## pentatitanium trisilicide [P6_3/mcm], antimony-for-silicon substitution, element-rich limits at μi = μi(pure element) or where a vacancy formation energy reaches zero, other compounds neglected
PBEsol on r2SCAN geometries results
remark: not checked against measurements
defect formation energy of dissolved Sb, Ti-rich chemical potentials, bulk Sb reference: -1.28 eV
defect formation energy of dissolved Sb, Si-rich chemical potentials, bulk Sb reference: 0.96 eV

## trinickel silicide [Pm-3m], V_Si–He complex, He with 12 Ni in its coordination shell, energy to create the vacancy included, uptake from He gas, Si removed to a pure Si reservoir
PBEsol on rescaled r2SCAN geometries results
remark: not checked against measurements
solution energy without ZPE correction: 5.65 eV
dissolution energy with r2SCAN zero-point correction: 5.73 eV

## tungsten silicide [I4/mmm], germanium-for-tungsten substitution
PBEsol on r2SCAN geometries results
remark: not checked against measurements; may not be converged with the cell's size
solution energy of Ge relative to bulk Ge and bulk W: 5.24 eV

## molybdenum monophosphide [P-6m2], chromium-for-molybdenum substitution
PBEsol on r2SCAN geometries results
remark: not checked against measurements
solution energy of Cr relative to bulk Cr and bulk Mo: 0.55 eV

## TaB2 [P6/mmm], Ga on Ta's site
RPBE on r2SCAN geometries results
remark: not checked against measurements
solution energy of Ga relative to bulk Ga and bulk Ta: 3.87 eV

## vanadium aluminium carbide [P6_3/mmc], antimony-for-aluminum substitution
r2SCAN results
remark: not checked against measurements
solution energy of Sb relative to bulk Sb and bulk Al: 0.83 eV

## Nb4N3 [I4/mmm], cadmium-for-nitrogen substitution, lowest-energy inequivalent site, rich limits bounded by the elemental phases or spontaneous vacancy formation, competing compounds not considered
RPBE on r2SCAN geometries results
remark: not checked against measurements
defect formation energy of dissolved Cd, Nb-rich chemical potentials, bulk Cd reference: 7.01 eV
defect formation energy of dissolved Cd, N-rich chemical potentials, bulk Cd reference: 8.84 eV

## NbC [Fm-3m], Ta on Nb's site
RPBE on r2SCAN geometries results
remark: not checked against measurements; the ideal crystal is unstable in this method
solution energy of Ta relative to bulk Ta and bulk Nb: -0.12 eV

## ditantalum carbide [P-3m1], osmium-for-carbon substitution, element-rich limits at μi = μi(pure element) or where a vacancy formation energy reaches zero, other compounds neglected
PBEsol on r2SCAN geometries results
remark: not checked against measurements
defect formation energy of dissolved Os, Ta-rich chemical potentials, bulk Os reference: 5.65 eV
defect formation energy of dissolved Os, C-rich chemical potentials, bulk Os reference: 7.65 eV

## amorphous Y2Si2O7, one N2 molecule, at one cell's lowest site, centred 2.6 Å from the nearest atom of the undisturbed glass, closest contact N to O 2.52 Å
r2SCAN on r2SCAN+rVV10 geometries results
remark: not checked against measurements; a learned potential made the glass
insertion energy (from the gas phase, negative when bound): 0.55 eV

## rhodium aluminide [Pm-3m], bismuth-for-rhodium substitution
r2SCAN results
remark: not checked against measurements; may not be converged with the cell's size
solution energy of Bi relative to bulk Bi and bulk Rh: 6.86 eV

## platinum dialuminide [Fm-3m], zinc-for-platinum substitution, element-rich limits at μi = μi(pure element) or where a vacancy formation energy reaches zero, other compounds neglected
PBEsol on r2SCAN geometries results
remark: not checked against measurements
defect formation energy of dissolved Zn, Pt-rich chemical potentials, bulk Zn reference: 2.39 eV
defect formation energy of dissolved Zn, Al-rich chemical potentials, bulk Zn reference: -0.21 eV